Compound & Space group & Case & Theory & Result \\
\hline
InSe & Pnnm & (100) surface, ending in Se over In and Se & r2SCAN+rVV10 & E$_{SS}$ − E$_{V}$ (filled surface states) 0.21 eV; mean tensile surface stress (τ$_{11}$ + τ$_{22}$)/2 0.6 N/m \\
(100)-oriented spinel Mg$_{2}$SiO$_{4}$ surface & - & terminated by half a layer of Mg$_{2}$O$_{4}$, with Si, Mg$_{2}$O$_{4}$ and Si beneath & DFT-r2SCAN & E$_{SS}$ − E$_{V}$ (filled surface states) 1.86 eV; bulk CBM minus lowest unoccupied surface-state energy 0.33 eV; mean tensile surface stress (τ$_{11}$ + τ$_{22}$)/2 -2.1 N/m \\